| Crystal | Symmetry | System | Method | Result |
|---|---|---|---|---|
| CaAg2O4 | I41/a | Ag vacancy, in equilibrium with the phases into which the crystal would decompose | r²SCAN with HSE06 band edges | formation energy E_f of the defect with charge +3 for a Fermi level at the top of the valence band 0.22 eV; formation energy E_f of the defect with charge +2 for a Fermi level at the top of the valence band 0.64 eV; formation energy E_f of the defect with charge +1 for a Fermi level at the top of the valence band 1.82 eV; formation energy E_f of the defect with charge 0 for a Fermi level at the top of the valence band 3.58 eV; formation energy E_f of the defect with charge -1 for a Fermi level at the top of the valence band 5.56 eV; formation energy E_f of the defect with charge -2 for a Fermi level at the top of the valence band 8.48 eV |
| ordered CdTe0.25Se0.75 | P-43m | Se(i) defect | HSE06 | photoluminescence linewidth at 300 K for recombination of a conduction-band electron with the defect in charge state +1 0.32 eV |